Be on B's site next to a vacancy of N in h-BN in P63/mmc (at the measured lattice, charge +2) was studied in r²SCAN (remark: such values missed their lab check, which had only other elements), where its initial-state B 1s core-level binding energy shift relative to the pristine crystal for an atom 1.6 Å from the defect center equals 3.66 eV, its initial-state B 1s core-level binding energy shift relative to the pristine crystal for an atom 2.3 Å from the defect center equals 1.27 eV, its initial-state B 1s core-level binding energy shift relative to the pristine crystal for an atom 2.6 Å from the defect center equals 3.78 eV, its initial-state ΔE_B(B 1s), defective minus perfect crystal, for a single atom 3.0 Å from the defect centre (lower signed value of 2 site types there) equals 2.36 eV, its initial-state chemical shift of the boron 1s binding energy, referenced to the perfect lattice, for the atom with the higher value of 2 distinct kinds lying 3.0 Å from the centre of the defect equals 2.50 eV and its initial-state B 1s core-level binding energy shift relative to the pristine crystal for an atom 3.2 Å from the defect center equals 1.62 eV.